Q: What does PBEsol give for the (110) surface of Rb3BAs2 in C2/c (19.5 Å film)?
A: The E_vac − E_CBM is 1.53 eV.

Task: estimate the HSE06 result for the In₃Al₂N₂P₃ (100) surface in Imm2 (film 7.5 angstroms in thickness).
Answer: E_vac − E_CBM 4.08 eV

Q: What does HISS give for the Ga₄NPAs₂ (100) surface in I4̄2m (film 13.3 angstroms in thickness)?
A: The E_vac − E_CBM is 4.31 eV.

Q: What does r2SCAN give for Se incorporated on the S sublattice (Se(S)) (next to 1 Mo and 2 W) in a sheet of WMoS₂Te₂ (1 out of 12) (remark: doubtful)?
A: The E_vac − E_CBM is 3.34 eV.

Q: What does vdW-DF-C09 give for the (11-20) surface of KOsF6 in R-3 (3.8 Å film)?
A: The E_vac − E_CBM is 5.75 eV.

Q: What does HISS+SOC give for the trilithium niobate (100) surface in I4/mmm (film 4.1 angstroms in thickness)?
A: The E_vac − E_CBM is 1.63 eV.

Task: estimate the r2SCAN result for the PtBiSe (001) surface in P2₁3 (film 6.4 angstroms in thickness).
Answer: E_vac − E_CBM 4.27 eV

Task: estimate the HSEsol result for the (010) surface of Al2O3 in C2/c (8.6 Å film).
Answer: E_vac − E_CBM 3.07 eV
In experiments on Al2O3 (phase not stated), the electron affinity is 1.92 eV.

Task: estimate the HSEsol result for the In₂GaP₂As (100) surface in I4̄m2 (film 6.1 angstroms in thickness).
Answer: E_vac − E_CBM 4.62 eV

Task: estimate the HSEsol result for a 2D form of ZrSnSe₄.
Answer: E_vac − E_CBM 6.04 eV

Task: estimate the r2SCAN result for the Pb₆Se₅ (010) surface in C2/m (film 12.6 angstroms in thickness).
Answer: E_vac − E_CBM 4.02 eV

Task: estimate the PBEsol result for the BaSrSeTe (112̄0) surface in R3m (film 11.6 angstroms in thickness).
Answer: E_vac − E_CBM 2.56 eV